DFT results

We ran r2SCAN meta-GGA on an O atom (bonded to 1 Ga and 2 Zn; 2.96 Å from the defect) at an O vacancy holding one H (charge +1; as H on metal; the missing O was bonded to 1 Ga and 3 Zn; nearest metals Ga at 1.7 Å, Zn at 2.0 Å, Zn at 2.3 Å, Zn at 2.4 Å and Zn at 3.4 Å) in amorphous Ga-Zn mixed oxide with a molar Ga-to-Zn ratio of 1:5 (remark: not checked against measurements; a learned potential made the glass; without the cell's charged background, about 0.2 eV higher per unit of positive charge; with the core hole its sign may differ) and found that its initial-state O 1s binding-energy shift (relative to its element's mean in the defect-free film) is -0.30 eV and its initial-state O 1s binding-energy shift (relative to the same atom without the defect) is 0.20 eV. When an O atom (bonded to 4 Ga; to 3 Ga without the defect; 3.72 Å from the defect) at interstitial H (charge -1; as a hydroxyl; nearest metals Ga at 2.4 Å, Ga at 2.6 Å, Ga at 3.0 Å, Ga at 3.4 Å and Ga at 3.4 Å) in amorphous Ga2O3 is calculated with r2SCAN meta-GGA (remark: not checked against measurements; a learned potential made the glass; metals trap two of the electrons; includes a lasting rearrangement of the glass; without the cell's charged background, about 0.2 eV higher per unit of positive charge; with the core hole its sign may differ), the initial-state O 1s binding-energy shift (relative to its element's mean in the defect-free film) is 0.65 eV and the initial-state O 1s binding-energy shift (relative to the same atom without the defect) is 0.18 eV. When an O atom (bonded to 1 Ga and 2 Zn; 3.15 Å from the defect) at an O vacancy holding one H (charge -1; as H on metal; the missing O was bonded to 1 Ga and 3 Zn; nearest metals Zn at 1.7 Å, Zn at 1.9 Å, Ga at 2.2 Å, Zn at 2.6 Å and Ga at 3.2 Å) in amorphous Ga-Zn mixed oxide with a molar Ga-to-Zn ratio of 1:1 is calculated with r2SCAN meta-GGA (remark: not checked against measurements; a learned potential made the glass; metals trap two of the electrons; without the cell's charged background, about 0.2 eV higher per unit of positive charge; with the core hole its sign may differ), the initial-state O 1s binding-energy shift (relative to its element's mean in the defect-free film) is -0.51 eV and the initial-state O 1s binding-energy shift (relative to the same atom without the defect) is -0.30 eV. When an O atom (bonded to 3 In; 3.60 Å from the defect) at interstitial H (charge -1; as H on metal; nearest metals In at 1.8 Å, Zn at 2.6 Å, In at 3.1 Å, Zn at 3.1 Å and Zn at 3.1 Å) in amorphous In-Zn mixed oxide with a molar In-to-Zn ratio of 1:1 is calculated with r2SCAN meta-GGA (remark: not checked against measurements; a learned potential made the glass; usually not the lowest form at this charge; without the cell's charged background, about 0.2 eV higher per unit of positive charge; with the core hole its sign may differ), the initial-state O 1s binding-energy shift (relative to its element's mean in the defect-free film) is -0.23 eV and the initial-state O 1s binding-energy shift (relative to the same atom without the defect) is 0.00 eV. We ran r2SCAN meta-GGA on an O atom (bonded to 2 In and 2 Zn; 2.61 Å from the defect) at interstitial H (charge -1; as H on metal; nearest metals Zn at 2.0 Å, In at 2.0 Å, Zn at 2.0 Å, Zn at 2.3 Å and Zn at 3.1 Å) in amorphous In-Zn oxide (In:Zn = 2:1) (remark: not checked against measurements; a learned potential made the glass; it may ionize in a larger cell; usually not the lowest form at this charge; without the cell's charged background, about 0.2 eV higher per unit of positive charge; with the core hole its sign may differ) and found that its initial-state O 1s binding-energy shift (relative to its element's mean in the defect-free film) is -0.29 eV and its initial-state O 1s binding-energy shift (relative to the same atom without the defect) is -0.14 eV. We ran r2SCAN meta-GGA on an O atom (bonded to 1 In, 1 Ga and 1 Zn; 3.86 Å from the defect) at interstitial H (charge -1; as a hydroxyl; nearest metals Ga at 2.3 Å, Ga at 2.6 Å, Zn at 2.6 Å, Ga at 2.7 Å and In at 2.9 Å) in a-In–Ga–Zn–O with cation ratio In:Ga:Zn = 3:2:1 (remark: not checked against measurements; a learned potential made the glass; it may ionize in a larger cell; metals trap two of the electrons, and in HSE06 such forms are almost never as stable as charge +1; without the cell's charged background, about 0.2 eV higher per unit of positive charge; with the core hole its sign may differ) and found that its initial-state O 1s binding-energy shift (relative to its element's mean in the defect-free film) is -0.06 eV and its initial-state O 1s binding-energy shift (relative to the same atom without the defect) is 0.14 eV. When an O atom (bonded to 3 In and 1 Zn; 3.29 Å from the defect) at interstitial H (charge +1; as a hydroxyl; nearest metals In at 2.6 Å, In at 2.7 Å, In at 2.8 Å, In at 2.9 Å and In at 3.0 Å) in amorphous In-Zn mixed oxide with a molar In-to-Zn ratio of 5:1 is calculated with r2SCAN meta-GGA (remark: not checked against measurements; a learned potential made the glass; without the cell's charged background, about 0.2 eV higher per unit of positive charge; with the core hole its sign may differ), the initial-state O 1s binding-energy shift (relative to its element's mean in the defect-free film) is 0.48 eV and the initial-state O 1s binding-energy shift (relative to the same atom without the defect) is 0.09 eV. We ran r2SCAN meta-GGA on an O atom (bonded to 3 Ga; 1.77 Å from the defect) at an O vacancy (charge +2; the missing O was bonded to 3 Ga; nearest metals Ga at 2.4 Å, Ga at 2.8 Å, Ga at 2.9 Å, Ga at 3.2 Å and Ga at 3.3 Å) in amorphous In-Ga-Zn oxide (In:Ga:Zn = 1:4:1) (remark: not checked against measurements; a learned potential made the glass; includes a lasting rearrangement of the glass; without the cell's charged background, about 0.2 eV higher per unit of positive charge; with the core hole its sign may differ) and found that its initial-state O 1s binding-energy shift (relative to its element's mean in the defect-free film) is 0.37 eV and its initial-state O 1s binding-energy shift (relative to the same atom without the defect) is 0.28 eV. We ran r2SCAN meta-GGA on an O atom (neighbours Zn at 1.95 Å (which has 4 O), Zn at 2.02 Å (5 O), Zn at 2.06 Å (5 O), In at 2.29 Å (4 O); 2.26 Å from the defect) at an O vacancy with one H 4.0 Å away (charge -1; as H on metal; the missing O was bonded to 4 Zn; the metals nearest to the vacant site are In at 1.9 Å, Zn at 2.0 Å, Zn at 2.0 Å, Zn at 2.0 Å and In at 3.2 Å) in amorphous In-Zn mixed oxide with a molar In-to-Zn ratio of 1:5 (remark: not checked against measurements; a learned potential made the glass; it may ionize in a larger cell; metals trap two of the electrons, and in HSE06 such forms are almost never as stable as charge +1; without the cell's charged background, about 0.2 eV higher per unit of positive charge; with the core hole its sign may differ) and found that its initial-state O 1s binding-energy shift (relative to its element's mean in the defect-free film) is -0.59 eV and its initial-state O 1s binding-energy shift (relative to the same atom without the defect) is -0.56 eV. When an O atom (bonded to 1 In, 1 Ga and 2 Zn; 3.38 Å from the defect) at an O vacancy holding one H (charge +1; as H on metal; the missing O was bonded to 2 In, 1 Ga and 1 Zn; nearest metals In at 2.0 Å, Zn at 2.1 Å, In at 2.4 Å, Ga at 3.0 Å and Ga at 3.3 Å) in amorphous In-Ga-Zn oxide (In:Ga:Zn = 1:3:2) is calculated with r2SCAN meta-GGA (remark: not checked against measurements; a learned potential made the glass; without the cell's charged background, about 0.2 eV higher per unit of positive charge; with the core hole its sign may differ), the initial-state O 1s binding-energy shift (relative to its element's mean in the defect-free film) is 0.43 eV and the initial-state O 1s binding-energy shift (relative to the same atom without the defect) is 0.11 eV. When an O atom (bonded to 1 In, 1 Ga and 1 Zn; 3.14 Å from the defect) at interstitial H (charge -1; as H on metal; nearest metals Ga at 1.5 Å, Ga at 2.4 Å, Ga at 2.8 Å, Ga at 3.1 Å and Ga at 3.3 Å) in a-In–Ga–Zn–O with cation ratio In:Ga:Zn = 2:3:1 is calculated with r2SCAN meta-GGA (remark: not checked against measurements; a learned potential made the glass; usually not the lowest form at this charge; includes a lasting rearrangement of the glass; without the cell's charged background, about 0.2 eV higher per unit of positive charge; with the core hole its sign may differ), the initial-state O 1s binding-energy shift (relative to its element's mean in the defect-free film) is -0.22 eV and the initial-state O 1s binding-energy shift (relative to the same atom without the defect) is -0.07 eV. We ran r2SCAN meta-GGA on an O atom (bonded to 2 In and 1 Ga; 3.53 Å from the defect) at interstitial H (charge -1; as a hydroxyl; nearest metals Ga at 2.4 Å, In at 2.5 Å, In at 2.6 Å, Ga at 2.6 Å and Ga at 2.8 Å) in amorphous In-Ga oxide (In:Ga = 1:1) (remark: not checked against measurements; a learned potential made the glass; it may ionize in a larger cell; metals trap two of the electrons, and in HSE06 such forms are almost never as stable as charge +1; includes a lasting rearrangement of the glass; without the cell's charged background, about 0.2 eV higher per unit of positive charge; with the core hole its sign may differ) and found that its initial-state O 1s binding-energy shift (relative to its element's mean in the defect-free film) is -0.52 eV and its initial-state O 1s binding-energy shift (relative to the same atom without the defect) is 0.04 eV. When an O atom (neighbours In at 2.03 Å (which has 5 O), In at 2.13 Å (5 O), In at 2.20 Å (6 O); 2.76 Å from the defect) at an O vacancy (charge +2; the missing O was bonded to 1 In and 1 Ga; nearest metals In at 2.3 Å, Zn at 2.9 Å, Ga at 3.1 Å, In at 3.2 Å and In at 3.3 Å) in amorphous InGaZnO4 (cooled at 3 K/ps) is calculated with r2SCAN meta-GGA (remark: not checked against measurements; a learned potential made the glass; includes a lasting rearrangement of the glass; without the cell's charged background, about 0.2 eV higher per unit of positive charge; with the core hole its sign may differ), the initial-state O 1s binding-energy shift (relative to its element's mean in the defect-free film) is 0.10 eV and the initial-state O 1s binding-energy shift (relative to the same atom without the defect) is 0.61 eV. When an O atom (bonded to 1 Ga and 3 Zn; 3.20 Å from the defect) at an O vacancy (charge +2; the missing O was bonded to 1 Ga and 3 Zn; nearest metals Zn at 2.3 Å, Zn at 2.5 Å, Zn at 2.6 Å, Ga at 2.8 Å and Zn at 3.2 Å) in a-In–Ga–Zn–O with cation ratio In:Ga:Zn = 1:3:6 is calculated with r2SCAN meta-GGA (remark: not checked against measurements; a learned potential made the glass; includes a lasting rearrangement of the glass; without the cell's charged background, about 0.2 eV higher per unit of positive charge; with the core hole its sign may differ), the initial-state O 1s binding-energy shift (relative to its element's mean in the defect-free film) is 0.12 eV and the initial-state O 1s binding-energy shift (relative to the same atom without the defect) is 0.14 eV. When an O atom (bonded to 3 Ga; 3.57 Å from the defect) at an O vacancy (charge +2; the missing O was bonded to 3 Ga; nearest metals Ga at 1.4 Å, Ga at 2.2 Å, Ga at 2.4 Å, Ga at 3.4 Å and Ga at 3.5 Å) in amorphous In-Ga mixed oxide with a molar In-to-Ga ratio of 1:5 is calculated with r2SCAN meta-GGA (remark: not checked against measurements; a learned potential made the glass; the structure isn't a minimum in HSE06; includes a lasting rearrangement of the glass; without the cell's charged background, about 0.2 eV higher per unit of positive charge; with the core hole its sign may differ), the initial-state O 1s binding-energy shift (relative to its element's mean in the defect-free film) is 1.05 eV and the initial-state O 1s binding-energy shift (relative to the same atom without the defect) is 0.59 eV. When an O atom (neighbours Zn at 1.88 Å (which has 4 O), In at 2.10 Å (5 O), In at 2.14 Å (6 O); 2.38 Å from the defect) at an O vacancy with one H 3.4 Å away (charge -1; as H on metal; the missing O was bonded to 2 In, 1 Ga and 1 Zn; the metals nearest to the vacant site are In at 1.9 Å, In at 1.9 Å, In at 2.5 Å, Zn at 2.5 Å and Ga at 3.3 Å) in a-In–Ga–Zn–O with cation ratio In:Ga:Zn = 3:1:1 is calculated with r2SCAN meta-GGA (remark: not checked against measurements; a learned potential made the glass; metals trap two of the electrons, and in HSE06 such forms are almost never as stable as charge +1; without the cell's charged background, about 0.2 eV higher per unit of positive charge; with the core hole its sign may differ), the initial-state O 1s binding-energy shift (relative to its element's mean in the defect-free film) is -1.35 eV and the initial-state O 1s binding-energy shift (relative to the same atom without the defect) is -1.20 eV. We ran r2SCAN meta-GGA on an O atom (bonded to 4 In; 2.90 Å from the defect) at interstitial H (charge -1; as a hydroxyl; nearest metals In at 2.6 Å, In at 2.6 Å, In at 2.7 Å, In at 2.8 Å and In at 3.1 Å) in a-In–Ga–Zn–O with cation ratio In:Ga:Zn = 10:1:1 (remark: not checked against measurements; a learned potential made the glass; it may ionize in a larger cell; metals trap two of the electrons, and in HSE06 such forms are almost never as stable as charge +1; without the cell's charged background, about 0.2 eV higher per unit of positive charge; with the core hole its sign may differ) and found that its initial-state O 1s binding-energy shift (relative to its element's mean in the defect-free film) is 0.62 eV and its initial-state O 1s binding-energy shift (relative to the same atom without the defect) is 0.33 eV. We ran r2SCAN meta-GGA on an O atom (neighbours Ga at 1.85 Å (which has 4 O), Ga at 1.92 Å (4 O), Zn at 1.96 Å (4 O); 2.76 Å from the defect) at an O vacancy (charge 0; the missing O was bonded to 2 Ga and 1 Zn; nearest metals Zn at 1.5 Å, Ga at 1.9 Å, Ga at 2.4 Å, Zn at 3.2 Å and Zn at 3.4 Å) in amorphous Ga-Zn mixed oxide with a molar Ga-to-Zn ratio of 1:2 (remark: not checked against measurements; a learned potential made the glass; with the core hole its sign may differ) and found that its initial-state O 1s binding-energy shift (relative to its element's mean in the defect-free film) is 0.44 eV and its initial-state O 1s binding-energy shift (relative to the same atom without the defect) is 0.50 eV. When an O atom (bonded to 2 In and 1 Ga; 2.88 Å from the defect) at an O vacancy holding one H (charge +1; as H on metal; the missing O was bonded to 3 In and 1 Zn; nearest metals In at 2.2 Å, In at 2.3 Å, Zn at 2.5 Å, In at 2.6 Å and Ga at 3.3 Å) in amorphous In-Ga-Zn oxide (In:Ga:Zn = 4:1:1) is calculated with r2SCAN meta-GGA (remark: not checked against measurements; a learned potential made the glass; without the cell's charged background, about 0.2 eV higher per unit of positive charge; with the core hole its sign may differ), the initial-state O 1s binding-energy shift (relative to its element's mean in the defect-free film) is -0.39 eV and the initial-state O 1s binding-energy shift (relative to the same atom without the defect) is 0.17 eV. We ran r2SCAN meta-GGA on an O atom (bonded to 3 In and 1 Ga; 3.95 Å from the defect) at interstitial H (charge +1; as a hydroxyl; nearest metals Ga at 2.2 Å, In at 2.6 Å, In at 2.6 Å, In at 2.7 Å and In at 2.7 Å) in amorphous In-Ga mixed oxide with a molar In-to-Ga ratio of 3:1 (remark: not checked against measurements; a learned potential made the glass; without the cell's charged background, about 0.2 eV higher per unit of positive charge; with the core hole its sign may differ) and found that its initial-state O 1s binding-energy shift (relative to its element's mean in the defect-free film) is 0.19 eV and its initial-state O 1s binding-energy shift (relative to the same atom without the defect) is 0.16 eV. We ran r2SCAN meta-GGA on an O atom (bonded to 3 In; 2.92 Å from the defect) at an O vacancy with one H 3.8 Å away (charge -1; as H on metal; the missing O was bonded to 3 In; the metals nearest to the vacant site are In at 1.8 Å, In at 1.9 Å, In at 2.2 Å, In at 3.5 Å and In at 3.5 Å) in amorphous In2O3 (remark: not checked against measurements; a learned potential made the glass; it may ionize in a larger cell; metals trap two of the electrons, and in HSE06 such forms are almost never as stable as charge +1; without the cell's charged background, about 0.2 eV higher per unit of positive charge; with the core hole its sign may differ) and found that its initial-state O 1s binding-energy shift (relative to its element's mean in the defect-free film) is 0.10 eV and its initial-state O 1s binding-energy shift (relative to the same atom without the defect) is 0.21 eV. We ran r2SCAN meta-GGA on an O atom (bonded to 2 In and 1 Ga; 3.96 Å from the defect) at interstitial H (charge +1; as a hydroxyl; nearest metals Zn at 2.3 Å, Zn at 2.5 Å, Zn at 2.8 Å, Ga at 3.1 Å and Zn at 3.1 Å) in a-In–Ga–Zn–O with cation ratio In:Ga:Zn = 3:1:2 (remark: not checked against measurements; a learned potential made the glass; without the cell's charged background, about 0.2 eV higher per unit of positive charge; with the core hole its sign may differ) and found that its initial-state O 1s binding-energy shift (relative to its element's mean in the defect-free film) is -0.33 eV and its initial-state O 1s binding-energy shift (relative to the same atom without the defect) is -0.04 eV. When an O atom (bonded to 3 Ga; 2.15 Å from the defect) at interstitial H (charge -1; as a hydroxyl; nearest metals Ga at 2.4 Å, Ga at 2.5 Å, Zn at 2.8 Å, Ga at 2.9 Å and Ga at 3.0 Å) in amorphous Ga-Zn mixed oxide with a molar Ga-to-Zn ratio of 5:1 is calculated with r2SCAN meta-GGA (remark: not checked against measurements; a learned potential made the glass; metals trap two of the electrons; includes a lasting rearrangement of the glass; without the cell's charged background, about 0.2 eV higher per unit of positive charge; with the core hole its sign may differ), the initial-state O 1s binding-energy shift (relative to its element's mean in the defect-free film) is 0.32 eV and the initial-state O 1s binding-energy shift (relative to the same atom without the defect) is 0.04 eV. We ran r2SCAN meta-GGA on an O atom (bonded to 1 In, 1 Ga and 1 Zn; 3.21 Å from the defect) at an O vacancy holding one H (charge -1; as H on metal; the missing O was bonded to 1 Ga and 3 Zn; nearest metals Ga at 1.8 Å, Zn at 1.9 Å, Zn at 2.5 Å, Zn at 2.9 Å and Zn at 3.3 Å) in amorphous In-Ga-Zn oxide (In:Ga:Zn = 2:1:3) (remark: not checked against measurements; a learned potential made the glass; it may ionize in a larger cell; metals trap two of the electrons, and in HSE06 such forms are almost never as stable as charge +1; without the cell's charged background, about 0.2 eV higher per unit of positive charge; with the core hole its sign may differ) and found that its initial-state O 1s binding-energy shift (relative to its element's mean in the defect-free film) is -0.07 eV and its initial-state O 1s binding-energy shift (relative to the same atom without the defect) is -0.16 eV.